Simulation summary

Compound	Symmetry	Case	Functional	Remark	Result
MoTiC2	R-3m	constrained to the MoVC2 lattice	DFT (PBEsol)	-	electronic density of states near the Fermi level (within about 0.2 eV) 0.310 states/eV per atom; mean Fermi speed 5.699 10⁵ m/s
VB2	R-3m	-	rev-vdW-DF2	-	electronic density of states near the Fermi level (within about 0.2 eV) 0.202 states/eV per atom
SrZn2Sb2	P-3m1	(0001) biaxial strain, ε = +3%	DFT (r2SCAN)	doubtful	electronic density of states near the Fermi level (within about 0.2 eV) 0.041 states/eV per atom
theta-Al2Cu	-	P = 1.5 GPa	RPBE	-	electronic density of states near the Fermi level (within about 0.2 eV) 0.333 states/eV per atom